DFT results

hydroxylated m-ZrO2(-111), bridging OH coverage 4.5 nm⁻², reaction Ru(tmm)(CO)3 → Ru(tmm)(CO)2* + CO (Ru(tmm)(CO)3 = tricarbonyl(trimethylenemethane)ruthenium) at a full inhibitor layer of bis(dimethylamino)dimethylsilane (bound by SiMe2(NMe2)2 + H* → SiC4H12N* + C2H7N; 2.3 per nm²), less one molecule per cell,, 1.33 nm² of surface per supercell by ωB97M-V//r2SCAN+rVV10 (remark: not checked against measurements) -> reaction energy (from the separated reactants to the adsorbed products) -0.24 eV, reaction energy (from the separated reactants to the separated products) -0.10 eV